According to r2SCAN+U, orthorhombic MnTiSb2O8(1 3 0) surface (Cmmm) (terminated by a half layer of Sb, with 2 O beneath) has an energy of the lowest unoccupied surface state below the CBM of 0.53 eV and an isotropic surface stress f (tensile positive) of 2.4 N/m.
According to r2SCAN+rVV10, the (-111) surface of C20H12FeN8Pd (P-1) (ending in H over H (out of CH), half a plane of N, half a plane of C, C, half a plane of N, C (out of CH), CH2 and C) has an energy of the lowest unoccupied surface state below the CBM of 0.17 eV and an isotropic surface stress f (tensile positive) of 0.1 N/m.
According to r2SCAN meta-GGA, perovskite cupric selenite(1 0 1) surface (O-terminated, with 2 Se, 2 O and 2 O beneath) has an energy of the lowest unoccupied surface state below the CBM of 0.24 eV and an isotropic surface stress f (tensile positive) of 1.1 N/m.
At the r2SCAN meta-GGA level, orthorhombic rhodium orthovanadate(0 0 1) surface (Cmcm) (terminated by a half layer of Rh, with O beneath) shows an energy of the lowest unoccupied surface state below the CBM of 0.32 eV and an isotropic surface stress f (tensile positive) of 0.5 N/m.
At the r2SCAN meta-GGA level, rhombohedral BiGaF6(01-12) surface (R-3) (F-terminated, with 2 F beneath) shows an energy of the lowest unoccupied surface state below the CBM of 0.21 eV and an isotropic surface stress f (tensile positive) of 1.1 N/m.
At the r2SCAN+U level, tetragonal CrMoO4F(1 0 1) surface (P4/nmm) (terminated by a half layer of Cr2O4, with Mo beneath) shows an energy of the lowest unoccupied surface state below the CBM of 0.93 eV and an isotropic surface stress f (tensile positive) of 0.4 N/m.
At the r2SCAN+U level, the (010) surface of Na3Fe(CO3)(PO4) (P21/m) (ending in half a plane of Na over O) shows an energy of the lowest unoccupied surface state below the CBM of 0.74 eV and an isotropic surface stress f (tensile positive) of 0.4 N/m.
According to r2SCAN+rVV10, orthorhombic Te2SO7(1 0 0) surface (Pmn2_1) (O-terminated, with Te beneath) has an energy of the lowest unoccupied surface state below the CBM of 0.53 eV and an isotropic surface stress f (tensile positive) of 0.5 N/m.
At the r2SCAN meta-GGA level, the (201) surface of La3Ni2O7 (Cmcm) (ending in Ni over La and 2 O) shows an energy of the lowest unoccupied surface state below the CBM of 0.16 eV and an isotropic surface stress f (tensile positive) of 0.2 N/m.
At the r2SCAN meta-GGA level, the (001) surface of TlBaVO4 (Pnma) (ending in Ba over 2 O) shows an energy of the lowest unoccupied surface state below the CBM of 0.13 eV and an isotropic surface stress f (tensile positive) of -0.1 N/m.
According to r2SCAN meta-GGA, triclinic SrRh2(P2O7)2(-1 1 2) surface (P-1) (O-terminated, with a half layer of O and O beneath) has an energy of the lowest unoccupied surface state below the CBM of 1.29 eV and an isotropic surface stress f (tensile positive) of 2.3 N/m.
At the r2SCAN meta-GGA level, the (01-12) surface of Ca4RuO6 (R-3c) (ending in half a plane of Ca over O) (remark: The ionisation energy lies outside the usual range, so it may be wrong) shows an energy of the lowest unoccupied surface state below the CBM of 0.15 eV and an isotropic surface stress f (tensile positive) of 1.5 N/m.
According to r2SCAN meta-GGA, the (001) surface of ZnAs2 (P21/c) (ending in 2 As over ZnAs) has an energy of the lowest unoccupied surface state below the CBM of 0.29 eV and an isotropic surface stress f (tensile positive) of -0.3 N/m.
According to r2SCAN+rVV10, orthorhombic InAl4Sb5(0 1 0) surface (Imm2) (AlSb-terminated, with AlSb and InSb beneath) has an energy of the lowest unoccupied surface state below the CBM of 0.40 eV and an isotropic surface stress f (tensile positive) of 0.2 N/m.
According to r2SCAN+U, triclinic SrCo2(PO4)2(0 0 1) surface (P-1) (Co-terminated, with O beneath) has an energy of the lowest unoccupied surface state below the CBM of 0.40 eV and an isotropic surface stress f (tensile positive) of 2.2 N/m.
According to r2SCAN+rVV10, the (2 0 1) surface plane of monoclinic WO(P2O7) (C2/m) (O-terminated, with 2 O, P (out of OP), a half layer of W, O (out of OP), 2 O and O beneath) has an energy of the lowest unoccupied surface state below the CBM of 0.79 eV and an isotropic surface stress f (tensile positive) of -0.3 N/m.
According to r2SCAN meta-GGA, double perovskite Ba2CaTeO6(1 1 1) surface (terminated by a half layer of Ca, with Ba beneath) has an energy of the lowest unoccupied surface state below the CBM of 1.47 eV and an isotropic surface stress f (tensile positive) of 0.5 N/m.
At the r2SCAN meta-GGA level, the (001) surface of BaHfN2 (P4/nmm) (ending in Ba over N) shows an energy of the lowest unoccupied surface state below the CBM of 0.37 eV and an isotropic surface stress f (tensile positive) of 2.3 N/m.
According to r2SCAN meta-GGA, the (010) surface of alpha-RuP4 (P21/c) (ending in P over P and Ru) has an energy of the lowest unoccupied surface state below the CBM of 0.41 eV and an isotropic surface stress f (tensile positive) of 1.3 N/m.
At the r2SCAN meta-GGA level, monoclinic CuAlSeS(0 1 0) surface (Cc) (AlSeS-terminated, with Cu beneath) shows an energy of the lowest unoccupied surface state below the CBM of 0.17 eV and an isotropic surface stress f (tensile positive) of 0.5 N/m.
At the r2SCAN+rVV10 level, rhombohedral TlTbS2(10-110) surface (R-3m) (S-terminated, with TlTb beneath) (remark: 4f levels left out) shows an energy of the lowest unoccupied surface state below the CBM of 0.14 eV and an isotropic surface stress f (tensile positive) of 0.3 N/m.